Simulation summary

When tetragonal RbSr₃AsSe₂ (P4/mmm) is calculated with PET-OMat-S (machine-learned potential), the C44 is 11.20 GPa, the ν_H is 0.268, the aggregate compressional wave velocity V_P is 3.635 km s⁻¹, the polycrystalline transverse sound velocity is 2.045 km s⁻¹ and the θ_D from elastic constants is 202.1 K.
We ran SCAN on orthorhombic WTi₂VO₈ (Pmmm) and found that its computed bandgap is 0.00 eV.